CrPt<sub>4</sub> (I4/m, tetragonal) / HSE06 / volume per atom 15 Å3/atom
GdMn<sub>2</sub>Si<sub>2</sub> (I4/mmm, tetragonal), (100)-oriented surface, 3.9 Å thick film / PBEsol+SOC / work function φ 4.2 eV
Sr<sub>2</sub>Ni<sub>3</sub>, thin film exposing the (110) face, approximately 9 Å thick / r²SCAN / work function φ 2.8 eV
Ga3Al2N2P3 (I-4m2), (100) surface, 5.4 Å film / HSE06 (remark: doubtful: the cells may differ in a second way, such as a distortion that only some of them made, so their differences needn't come from the stated change) / calculated lowest direct band-gap energy E<sub>dir</sub> 0.668 eV
Ti<sub>8</sub>Al (I4/mmm, tetragonal), (001)-oriented surface, 5.9 Å thick film / HSE06 / calculated E<sub>g</sub> 0.0 eV
ScRhPtSn (I-4m2, tetragonal), (100)-oriented surface, 4.2 Å thick film / LDA / work function φ 3.9 eV
GdFe<sub>2</sub>B<sub>2</sub> (I4/mmm, tetragonal), (100)-oriented surface, 7.2 Å thick film / HISS / work function φ 4.2 eV
Sc<sub>6</sub>IrTeSe (P-62c, hexagonal) / BEEF-vdW / volume per atom 21 Å3/atom
Pt<sub>7</sub>Pd (Fm-3m, cubic), gold on the platinum site (Au<sub>Pt</sub>) (next to 12 Pt), substitution level 1/28 / LDA / electronic DOS in a window of about ±0.4 eV centered on the Fermi energy 1.546 states/eV per atom
MnPdO<sub>4</sub>, fluorine on the oxygen site (F<sub>O</sub>) (next to 2 Mn and 1 Pd) in a sheet, substitution level 1/24 / r2SCAN+rVV10 (remark: not the ground state) / E<sub>vac</sub> − E<sub>VBM</sub> 7.4 eV
SrRu2O6 (P-31m), C substituting for O, 16.7% C / r²SCAN (remark: doubtful) / net spin magnetisation per cell 0.198 μB / largest on-site spin moment 0.065 μB
Ag4Cu (Pmmm) / SevenNet-l3i5 (machine-learned potential) / volume per atom 17 Å3/atom
Sr2SiO4 (I4/mmm) / rSCAN / CBM effective mass 0.54 m0
TaNi<sub>6</sub>Cu<sub>5</sub> (P2/m, monoclinic), (001)-oriented surface, 18.4 Å thick film / PBEsol / electronic DOS in a window of about ±0.2 eV centered on the Fermi energy 0.583 states/eV per atom
Sn<sub>2</sub>SiTe<sub>2</sub>SeS (Cm, monoclinic) / r²SCAN / volume per atom 35 Å3/atom
Mg<sub>2</sub>Ge<sub>3</sub>O<sub>8</sub> (C2/m, monoclinic) / HSE12s (remark: doubtful) / m<sub>h</sub>* (harmonic average over directions) 2.325 m0
MgCd<sub>3</sub>Se<sub>4</sub> (P-43m, cubic), phosphorus on the selenium site (P<sub>Se</sub>), substitution level 1/16 / r²SCAN / lattice parameter a 6.073 Å / average distance from the impurity site to the 4 nearest atoms 2.504 Å / ΔV/V (per-atom volumes) -0.639 %
Ti4NiGaN2 (P-6m2), Cd substituting for Ga, 1 in 4 / PBEsol / electronic DOS in a window of about ±0.4 eV centered on the Fermi energy 0.662 states/eV per atom
TaMoS<sub>3</sub>Se (R3m, rhombohedral), bromine on the selenium site (Br<sub>Se</sub>), substitution level 1/4 / r2SCAN+D3(BJ) / lattice parameter a 3.283 Å / c 36.36 Å / average distance from the impurity site to the 3 nearest atoms 2.596 Å / ΔV/V (per-atom volumes) -1.224 %
TiAl (titanium monoaluminide) (Pmma, orthorhombic), (010)-oriented surface, 5.8 Å thick film / HSE06 / electronic DOS in a window of about ±0.2 eV centered on the Fermi energy 0.932 states/eV per atom
CaCO3 (P-1), (001) surface, 18.7 Å film / HSE06 / calculated lowest direct band-gap energy E<sub>dir</sub> 6.244 eV
YCuO3 (Pnma) / r²SCAN / formation energy per atom -2.3 eV per atom
Ti<sub>4</sub>Fe<sub>3</sub>Rh (P4/mmm, tetragonal) / PBEsol / electronic DOS in a window of about ±0.4 eV centered on the Fermi energy 0.790 states/eV per atom / degree of spin polarisation around E<sub>F</sub> 14.67 % / largest on-site spin moment 0.343 μB
CrP<sub>2</sub> (chromium diphosphide), thin film exposing the (100) face, approximately 7 Å thick, with Mo on the outermost Cr sites / WC / electronic DOS in a window of about ±0.2 eV centered on the Fermi energy 0.526 states/eV per atom